Crystal	Space group	Case	Method	Remark	Result
gas-phase protolysis Cu(dmap)2 + HI → Cu(dmap)I + Hdmap	-	Hdmap: 1-dimethylamino-2-propanol, dmap: 1-dimethylamino-2-propoxide	PW6B95-D3(BJ)//ωB97X-D3(BJ)	the same calculation in ωB97M-V missed its lab check on transition metals' reaction enthalpies	reaction enthalpy at 298 K -36.1 kJ/mol
4H-SiC	-	Cl_C–Al_Si center, 4H polytype, charge -1, spin 1/2, on the hexagonal site of C and the quasi-cubic site of Si, about C1 symmetry, nucleus: Si with 4 C at 1.88 to 1.90 Å and 1 Si at 2.63 Å, 2.63 Å from the atom with the most spin	DD-PBE0 on HSE06 geometries	-	net spin on the atom (in its Voronoi cell) 0.057 electrons
(2×2) phase of fcc-site O on Pt(111) at 1/4 ML coverage	-	Si atom (in C3H9Si; bonded to 3 C, and to O of the surface) of reacted SiMe3Cl (split into C3H9Si (on O) and Cl (on Pt)), 0.94 nm⁻² coverage	r²SCAN ΔSCF on r²SCAN+rVV10 geometries	not checked against measurements; other products may be lower	core-level Si 2p3/2 binding-energy shift (relative to Si bonded to 3 C and Cl in gaseous SiMe3Cl, after adding the adsorbate-free surface's work function) -1.07 eV; initial-state part of the Si 2p3/2 shift (relative to Si bonded to 3 C and Cl in gaseous SiMe3Cl, after adding the adsorbate-free surface's work function) 0.69 eV; final-state (screening) part of the Si 2p3/2 shift (relative to Si bonded to 3 C and Cl in gaseous SiMe3Cl, after adding the adsorbate-free surface's work function) -1.76 eV
Si₃H₈* → SiH₃SiH₂SiH₂* + H* step on a NiSi(111) slab with Ni/Si termination and 1.3 iPr-amd per nm² already adsorbed	-	1.54 nm² cell, iPr-amd: N,N'-diisopropylacetamidinate	optB88-vdW//rev-vdW-DF2	the same calculation in rev-vdW-DF2 missed its lab check on clean surfaces' barriers; getting through the layer probably has a higher barrier	reverse activation barrier from the separately adsorbed products 1.33 eV; energy of the transition state relative to the gas-phase reactant -0.42 eV
reaction Sc(MeCp)3* → Sc(MeCp)2* + (MeCp)* on Al/Sc-terminated Al3Sc(111) precovered with 2.5 CH3CH(CH2)CH3 per nm²	-	lateral cell area: 2.03 nm²	optB88-vdW//rev-vdW-DF2	the same calculation in rev-vdW-DF2 missed its lab check on clean surfaces' barriers; the barrier may be too high, as the path starts above the reactants' lowest state; only an estimate, as no saddle converged	activation barrier from the adsorbed reactant 1.35 eV
bare wurtzite ZnO(10-10)	-	ligand transfer O* + WOF4 → O-WOF3* + F*, which hands F to a top Zn atom (originally bonded to 3 O), 1.34 nm² cell	HSE06-D3(BJ)//r²SCAN+rVV10	not checked against measurements	adsorption energy before reaction (negative if bound) -2.53 eV; reaction energy (from the separated reactants to the product) -2.14 eV; reaction energy (from the separated reactants to the product, at the best site found) -2.19 eV
amorphous HfO2 on amorphous Al2O3	-	Al atom (bonded to 4 O at 1.70 to 1.84 Å; 2.6 Å from the defect's centre; 4.4 Å into the amorphous Al2O3 from the interface) at an O vacancy (charge +2; 5.1 Å into the amorphous Al2O3 from the interface) in a stack	r²SCAN ΔSCF on HSE06 geometries	atoms' shifts narrowly missed their lab check; one small model of the interface; includes a wider rearrangement of the stack; the frozen core made Al's shifts 12% off in test molecules	core-level Al 2p binding-energy shift (relative to the mean line inside the amorphous Al2O3 without the defect) 1.36 eV
the reaction MoO2* → MoO* + O* on Si-terminated Mo3Si(110) precovered with 14.8 Si per nm²	-	1.35 nm² cell	RPBE//rev-vdW-DF2	the surface itself rearranges; an adsorbed state may be short-lived; the layer has a lower arrangement that the search missed; the saddle has no imaginary mode on a rigid slab; a lower path, on which other bonds change too, may exist; the barrier may be too low, as DFT didn't follow the whole path	reverse activation barrier from the separately adsorbed products 1.37 eV
gaseous CoFCl	-	name: chlorofluorocobalt	binary-encounter-Bethe (BEB) theory on G0W0 levels//ωB97X-D3(BJ)	not checked against measurements	total electron-impact ionization cross section at 100 eV 7.49 Å²; total electron-impact ionization cross section at 200 eV 6.69 Å²; total electron-impact ionization cross section at 500 eV 4.42 Å²; total electron-impact ionization cross section at 1000 eV 2.83 Å²
reaction 4 Ni2Al3(s) + [Al(N(CH3)2)3]2(g) → 8 NiAl(s) + 6 AlN(s) + 3 C(s) + 9 CH4(g)	-	-	RPBE//rev-vdW-DF2	this method missed its lab check, putting depositions too far uphill	electronic reaction energy -16.14 eV; reaction free energy with each gas at 1 bar (200 °C) -21.69 eV; reaction free energy with each gas at 1 bar (300 °C) -22.67 eV; reaction free energy with each gas at 1 bar (400 °C) -23.63 eV
near-interfacial O_i defect in an a-Al₂O₃/a-In₃GaZn₂O₈ stack	-	d = 5.0 Å into a-Al₂O₃ (interface 2), coordination 2 Al + 1 O for charge 0 and 3 Al for charge -2, Fermi level at the a-In₃GaZn₂O₈ valence-band maximum, μ from O₂ molecules	HISS	one site in one model; not checked against measurements	formation energy (charge 0) 0.88 eV
ZnInGaO4	R3m	Fe on In's site, ordered model, charge +1, 4 unpaired electrons	r2SCAN	-	displacement of Fe from the lattice site 0.04 Å
SiH₂Cl₂(ads) → SiHCl₂(ads) + H(ads) over O-precovered (12.3 per nm²) Ru/Si-terminated RuSi(110) of the CsCl type	-	lateral cell area: 0.97 nm²	harmonic transition-state theory on r²SCAN+rVV10//rev-vdW-DF2	the same calculation in rev-vdW-DF2 missed its lab check on clean surfaces' barriers; the layer has a lower arrangement that the search missed; the surface itself rearranges; the search may have missed a lower arrangement of the layer; may include a further rebuilding of the surface; any barrier to entering the layer is left out; no saddle, and the path may rise further	log10 of the reaction probability per collision from the gas (300 °C, if the layer doesn't block it) -2.0
orthorhombic Si₂N₂O	#36	point defect O_N, M_tot = 1 μ_B at q = 0, M_tot = 0 μ_B at q = -1, metastable state at q = -1	r2SCAN	one charge is never the lowest (negative U); such values missed their lab check	emission width at 0 K (hole capture at charge -1) 0.69 eV
amorphous In-Ga oxide (In:Ga = 1:5)	-	O atom (bonded to 3 Ga; 2.74 Å from the defect) at interstitial H (charge -1; as a hydroxyl; nearest metals Ga at 2.5 Å, In at 2.7 Å, Ga at 2.7 Å, Ga at 2.9 Å and Ga at 2.9 Å)	r2SCAN	such values missed their lab check; a learned potential made the glass; metals trap two of the electrons, and in HSE06 such forms are almost never as stable as charge +1	quadrupole coupling C_Q of ¹⁷O 5.61 MHz; field-gradient asymmetry η 0.10
otherwise H-covered diamond(111)	-	reaction NH3(g) → NH2* + H* (dissociative adsorption) at two neighbouring top atoms (bare C and bare C), 0.88 nm² cell	RPBE//r²SCAN+rVV10	r2SCAN+rVV10 missed its lab check on barriers; a spin crossing wasn't calculated; its electronic state is in doubt	activation barrier (from the adsorbed state) 0.62 eV; reverse barrier 3.13 eV
wet-chemical oxidation by aqueous AcOOH of the Si-C bond of Si(OH)₂F-CH₂SiH₃, a cluster representing SiC or SiCO	-	3 more waters included explicitly, 1 mol dm⁻³ etchant, oxidation proceeds stepwise	LC-ωPBE-D3(BJ)/SMD//B3LYP-D4	this method missed its lab check	Gibbs energy barrier at 25 °C (largest rise from the reactants or any minimum reached first) 175.4 kJ/mol; log10 of the Eyring rate per bond in s⁻¹ (25 °C, 1 mol/L of etchant) -17.9
reaction Hf(CH3O)(MeCp)2(CH3)(NH)* → Hf(CH3O)(MeCp)2(CH3)* + NH* on Hf/N-terminated HfN(100)	-	-	harmonic transition-state theory on rev-vdW-DF2	this method missed its lab check on barriers	log10 of the forward rate constant in s⁻¹ (200 °C) -4.9; log10 of the forward rate constant in s⁻¹ (300 °C) -1.9; log10 of the forward rate constant in s⁻¹ (400 °C) 0.2; log10 of the backward rate constant in s⁻¹ (300 °C, per site at unit coverages) -0.6
Q³ α-cristobalite SiO₂(101) surface (4.9 SiOH nm⁻²)	-	band of the bend of OH bonded to Si (mixed with the Si-O stretch of OH bonded to Si; motion of the slab's own bonds; the lower in wavenumber of 2 such; 3 modes per cell) at the reacting site after the step O-HfCl3* + glycol → O-HfCl2(OCH2CH2OH)* + HCl (earlier: HfCl4 binds at O-H and loses Cl as HCl), A_cell = 1.6 nm²	rev-vdW-DF2	not checked against measurements; the product may have lower forms	infrared intensity (per cell, field normal to the surface) 150 km/mol
bare (100) face of Pd	-	recoil ejection of Pd from the surface, E_recoil = 5.426 eV, directed along the outward normal, on the topmost Pd (8 Pd–Pd bonds to the slab), A_cell = 1.21 nm², T = 0 K, single run	r²SCAN molecular dynamics	-	magnetic moment within the Pd's atomic spheres (at 172.54 fs) 0.16 μB; magnetic moment within the Pd's atomic spheres (at 220.54 fs) 0.14 μB
layered hexagonal (held flat) GaN with In on 16.7% of the cation sites	-	clamped to the wurtzite phase's (0001) plane at -2% biaxial strain, one quasi-random Ga40In8N48 cell	r²SCAN+rVV10	-	effective coordination number of Ga 3.1; mean bond length of Ga 1.837 Å; effective coordination number of In 3.6; mean bond length of In 2.067 Å; effective coordination number of N 3.0; mean bond length of N 1.856 Å
antipolar orthorhombic Hf₀.₅Zr₀.₅O₂ (space group Pbca) in which aluminum and titanium substitute for 6.25% and 3.12% of the cations, respectively, and 1.56% of the oxygen sites are left empty to compensate	-	zero pressure, one Zr₁₅Hf₁₄Al₂TiO₆₃ SQS	PBEsol	not checked against measurements	shortest edge of the pseudocubic cell 4.987 Å; middle edge of the pseudocubic cell 5.026 Å; longest edge of the pseudocubic cell 5.201 Å
a-HfO₂/a-In₃GaZn₂O₈ stack	-	interstitial H (charge +1; 5.6 Å into the amorphous HfO2 from the interface; nearest its centre are H at 0.0 Å, O at 1.0 Å and O at 1.8 Å) in a stack	PBEsol on HSE06 geometries	atoms' shifts narrowly missed their lab check; one small model of the interface	initial-state O 1s binding-energy shift caused by the defect (one atom 1.0 Å from the defect's centre) 1.26 eV; initial-state O 1s binding-energy shift caused by the defect (one atom 1.8 Å from the defect's centre) 0.34 eV; initial-state Hf 4f binding-energy shift caused by the defect (one atom 2.3 Å from the defect's centre) 0.44 eV; initial-state O 1s binding-energy shift caused by the defect (one atom 2.4 Å from the defect's centre) 0.16 eV; initial-state Hf 4f binding-energy shift caused by the defect (one atom 2.5 Å from the defect's centre) 0.16 eV; initial-state O 1s binding-energy shift caused by the defect (one atom 2.7 Å from the defect's centre) 0.16 eV
zinc-blende GaP	-	point defect As_Ga, total magnetic moment 0 μB for q = 0 and 1 μB for q = -1	r2SCAN	such values missed their lab check	relaxation energy (charge 0, from the geometry of charge -1) 0.60 eV; Huang Rhys factor (charge 0, from the geometry of charge -1) 35; effective phonon energy (charge 0, along the 0/-1 configuration coordinate) 17 meV; effective phonon energy (charge -1, along the 0/-1 configuration coordinate) 9 meV